{"formula": "Fe4VZr3", "sg": "P4/mmm", "xc": "r2SCAN", "interband contribution to ε2 at 0.5 eV": 53, "interband contribution to ε2 at 0.75 eV": 32, "interband contribution to ε2 at 1 eV": 25, "interband contribution to ε2 at 1.25 eV": 26, "interband contribution to ε2 at 1.5 eV": 24, "interband contribution to ε2 at 2 eV": 20}
{"formula": "InRh3Mg2", "sg": "P4/mmm", "xc": "r2SCAN", "interband contribution to ε2 at 0.5 eV": 32, "interband contribution to ε2 at 0.75 eV": 21, "interband contribution to ε2 at 1 eV": 17, "interband contribution to ε2 at 1.25 eV": 15, "interband contribution to ε2 at 1.5 eV": 15, "interband contribution to ε2 at 2 eV": 14}
{"formula": "Rh3Co", "sg": "P6_3/mmc", "xc": "r2SCAN", "interband contribution to ε2 at 0.5 eV": 131, "interband contribution to ε2 at 0.75 eV": 98, "interband contribution to ε2 at 1 eV": 68, "interband contribution to ε2 at 1.25 eV": 61, "interband contribution to ε2 at 1.5 eV": 55, "interband contribution to ε2 at 2 eV": 35}
{"formula": "Al2AuLa", "sg": "Cmcm", "xc": "r2SCAN", "interband contribution to ε2 at 3 eV": 14, "interband contribution to ε2 at 5 eV": 7.6}
{"formula": "AlInPt", "sg": "Pnma", "xc": "r2SCAN", "interband contribution to ε2 at 3 eV": 12, "interband contribution to ε2 at 5 eV": 7.4}
{"formula": "W2Rh3B5", "sg": "Imm2", "xc": "r2SCAN", "interband contribution to ε2 at 0.5 eV": 70, "interband contribution to ε2 at 0.75 eV": 42, "interband contribution to ε2 at 1 eV": 39, "interband contribution to ε2 at 1.25 eV": 38, "interband contribution to ε2 at 1.5 eV": 31, "interband contribution to ε2 at 2 eV": 26}
{"formula": "GaY8P3Se4", "sg": "R-3m", "xc": "r2SCAN", "interband contribution to ε2 at 3 eV": 7.7, "interband contribution to ε2 at 5 eV": 7.1}
{"formula": "Al3GaCa3", "sg": "C2/m", "xc": "r2SCAN", "interband contribution to ε2 at 3 eV": 11, "interband contribution to ε2 at 5 eV": 4.8}
{"formula": "B2 WMo", "sg": "Pm-3m", "xc": "r2SCAN", "interband contribution to ε2 at 0.5 eV": 93, "interband contribution to ε2 at 0.75 eV": 46, "interband contribution to ε2 at 1 eV": 31, "interband contribution to ε2 at 1.25 eV": 23, "interband contribution to ε2 at 1.5 eV": 23, "interband contribution to ε2 at 2 eV": 23}
{"formula": "Pd2NiTi", "sg": "P4/mmm", "xc": "r2SCAN", "interband contribution to ε2 at 0.5 eV": 3.8, "interband contribution to ε2 at 0.75 eV": 12, "interband contribution to ε2 at 1 eV": 27, "interband contribution to ε2 at 1.25 eV": 47, "interband contribution to ε2 at 1.5 eV": 55, "interband contribution to ε2 at 2 eV": 50}
{"formula": "PbMgLi2", "sg": "Fm-3m", "xc": "r2SCAN", "interband contribution to ε2 at 3 eV": 14, "interband contribution to ε2 at 5 eV": 3.7}
{"formula": "Bi2Pd15Sr2", "sg": "R-3m", "xc": "r2SCAN", "interband contribution to ε2 at 0.5 eV": 88, "interband contribution to ε2 at 0.75 eV": 75, "interband contribution to ε2 at 1 eV": 53, "interband contribution to ε2 at 1.25 eV": 36, "interband contribution to ε2 at 1.5 eV": 29, "interband contribution to ε2 at 2 eV": 21}
{"formula": "Al8PdIr2", "sg": "Immm", "xc": "r2SCAN", "interband contribution to ε2 at 3 eV": 18, "interband contribution to ε2 at 5 eV": 11}
{"formula": "BiCoSe2", "sg": "R-3m", "xc": "r2SCAN", "interband contribution to ε2 at 0.5 eV": 4.8, "interband contribution to ε2 at 0.75 eV": 12, "interband contribution to ε2 at 1 eV": 18, "interband contribution to ε2 at 1.25 eV": 21, "interband contribution to ε2 at 1.5 eV": 25, "interband contribution to ε2 at 2 eV": 18}
{"formula": "calcium-intercalated graphite (CaC6)", "xc": "r2SCAN", "interband contribution to ε2 at 0.5 eV": 29, "interband contribution to ε2 at 0.75 eV": 6.8, "interband contribution to ε2 at 1 eV": 3.9, "interband contribution to ε2 at 1.25 eV": 2.8, "interband contribution to ε2 at 1.5 eV": 3.1, "interband contribution to ε2 at 2 eV": 1.8}
{"formula": "ZnAuSr2N", "sg": "P2_1/m", "xc": "r2SCAN", "interband contribution to ε2 at 0.5 eV": 34, "interband contribution to ε2 at 0.75 eV": 29, "interband contribution to ε2 at 1 eV": 14, "interband contribution to ε2 at 1.25 eV": 7.5, "interband contribution to ε2 at 1.5 eV": 4.9, "interband contribution to ε2 at 2 eV": 4.5}